Formula  Symmetry  Functional  Mean formation energy of a set of vacancies [eV]
Au5Li  P6/mmm  DFT (r2SCAN)  0.58
Ir5Mn  P2/m  DFT (r2SCAN)  1.79
FeMnNb2Si2  Pmc21  DFT (r2SCAN)  2.43
IrMg2Si  P63/mmc  DFT (r2SCAN)  1.84
B2 FeCo  Pm-3m  DFT (r2SCAN)  2.02
Sc3Ni6Al2  Im-3m  DFT (r2SCAN)  1.94
BaPtZn  P63/mmc  DFT (r2SCAN)  1.14
hexagonal NbSi2  -  DFT (r2SCAN)  2.46
Er2Si4Ta2Ti  Pnma  DFT (r2SCAN)  2.67
CuHfNi4  R3m  DFT (r2SCAN)  1.56
CuRhSr2  R3m  r2SCAN+rVV10  1.74
RuSi  Pnma  DFT-PBEsol  2.60
CoSi4Tc3Th2  Ccce  DFT (r2SCAN)  2.42
Co4Fe3Si  Im-3m  DFT (r2SCAN)  1.74
Cr2Tc2Ti3  R-3m  DFT (r2SCAN)  2.40
Al2MoSi2Ti  Amm2  DFT (r2SCAN)  0.78